Compound; Symmetry; System; Method; Remark; Result
amorphous In-Ga oxide (In:Ga = 2:1); -; "O atom (bonded to 1 In and 3 Ga; 2.87 Å from the defect) at an O vacancy (charge 0; the missing O was bonded to 1 In and 2 Ga; nearest metals Ga at 1.7 Å, Ga at 2.0 Å, In at 2.4 Å, In at 2.9 Å and Ga at 3.7 Å)"; r2SCAN; "such values missed their lab check; a learned potential made the glass; it may ionize in a larger cell"; "¹⁷O quadrupole coupling C_Q (eQV_zz/h) 2.25 MHz; EFG asymmetry parameter η 0.20"
OsAl; Pm-3m; dissolved Ga, rich limits set by the pure elements or spontaneous vacancies, ignoring other compounds; r2SCAN; "this method missed its lab check; this route is in doubt"; "Os-rich equilibrium activation enthalpy of diffusion via V_Os, with its most stable site as the zero of energy 4.55 eV; equilibrium activation energy for diffusion by the Al vacancy mechanism, relative to its most stable site (Os-rich limit) 6.07 eV; equilibrium activation energy for diffusion by the Os vacancy mechanism, relative to its most stable site (Al-rich limit) 3.39 eV; Al-rich equilibrium activation enthalpy of diffusion via V_Al, with its most stable site as the zero of energy 8.45 eV"
surface-hydroxylated α-Al2O3(0001) with bridge-bonded OH at an areal density of 15.3 nm⁻²; -; band of the symmetric Mo-F stretch of F bonded to Mo (one mode per cell) at the reacting site before the step O-H* + (O)2MoF4* → (O)3MoF3* + HF (earlier: MoF6 binds at O-H and loses F as HF, then the grafted group loses F as HF to another O-H), A_cell = 1.4 nm²; PBEsol; -; avg. bond length (stretching bonds) 1.890 Å
amorphous In-Ga-Zn-O (In:Ga:Zn = 5:1:6); -; "O atom (bonded to 2 In and 2 Zn; 3.00 Å from the defect) at interstitial H (charge -1; as H on metal; nearest metals Zn at 1.7 Å, Zn at 1.8 Å, Zn at 2.9 Å, Zn at 2.9 Å and In at 3.1 Å)"; HSE06 on r²SCAN geometries; "such values missed their lab check; a learned potential made the glass; usually not the lowest form at this charge; the sign means little, as η is near 1"; ¹⁷O quadrupole coupling C_Q (eQV_zz/h) 2.86 MHz